First-principles data

Task: estimate the SCAN result for K2CdSiS4 in I-42m.
Answer: energy of formation -1.2 eV/atom

Q: What does optB88-vdW give for ZrIr<sub>2</sub>SSe<sub>5</sub> in No. 8?
A: The density of states within about 0.2 eV of the Fermi level is 0.483 states/eV per atom.

Q: What does DFT-PBEsol give for YZrCu<sub>2</sub> in No. 225?
A: The bulk modulus is 99 GPa.

Q: What does r2SCAN+D3(BJ) give for SiF<sub>4</sub> in No. 217 (under 2 GPa pressure) (remark: doubtful)?
A: The calculated smallest direct gap is 9.759 eV.

Q: What does DFT (LDA) give for CaCuTeF in No. 129 (+0.75% biaxial strain parallel to (001))?
A: The volume is 18 Å³/atom.

Task: estimate the mBEEF result for ZrCo2P2 in P-3m1 (at 3 GPa).
Answer: density of states within about 0.2 eV of the Fermi level 0.785 states/eV per atom

Q: What does DD-r2SCANH give for Li<sub>2</sub>ReBr<sub>6</sub> in No. 148 (remark: not the ground state)?
A: The net moment is 0.3 μB/atom.

Q: What does DFT-HSE06 give for CaCdAsH in P63mc (+1.5% uniaxial strain along [11-20])?
A: The volume is 21 Å³/atom.

Task: estimate the PET-MAD-S 1.6 (machine-learned potential) result for HfRh4Zn2Si in P4/mmm.
Answer: elastic constant C44 97.81 GPa, Poisson's ratio (Hill average) 0.329, longitudinal speed of sound in a polycrystal 5.251 km/s, transverse speed of sound in a polycrystal 2.651 km/s and elastic Debye temperature 367.2 K

Task: estimate the DFT-PBEsol result for defect chalcopyrite MnGa<sub>2</sub>S<sub>4</sub>.
Answer: energy of formation -0.7 eV/atom

Task: estimate the PET-OMAD-S (machine-learned potential) result for ordered SnTe<sub>0.25</sub>Se<sub>0.25</sub>S<sub>1.5</sub> in No. 160.
Answer: energy of formation -0.4 eV/atom

Task: estimate the DFT-r2SCAN result for NbSi<sub>4</sub>C<sub>5</sub> in No. 82.
Answer: density of states within about 0.2 eV of the Fermi level 0.350 states/eV per atom